First-principles data

## biaxially strained H-passivated Si(001)-2×1 (ε = +1.5%), neutral Sb atom on Si's site, in-plane supercell area of 2.44 nm²
rev-vdW-DF2//r2SCAN+rVV10 results
remark: r2SCAN+rVV10 missed its lab check; a state is metallic, and so sensitive to the k-mesh
segregation energy from the ninth atomic layer to the top atomic layer (negative if favourable): 0.26 eV
E(layer 2) − E(layer 9), negative if favorable: -0.11 eV
segregation energy, ninth to third atomic layer between the dimer rows, negative values favorable: -0.11 eV
E_seg (9th → 3rd atomic layer, beneath a dimer row), negative when favorable: 0.05 eV
fourth-layer between-row segregation energy relative to the ninth layer, negative if favourable: -0.09 eV
E_seg(9→4, under a dimer row), negative if favourable: 0.09 eV